DFT results

* SnPbLi2S2Se2 [P2]: DFT (PBEsol) cell volume per atom 23.1 Å3/atom
* BeSe2 [Pa-3]: MACE-MPA-0 (machine-learned potential) cell volume per atom 17.7 Å3/atom
* Ag2LiKI4 [I222]: DFT (PBEsol) cell volume per atom 33.8 Å3/atom
* Zn2CdS2Te [P3m1]: r²SCAN+D3(BJ) cell volume per atom 24.0 Å3/atom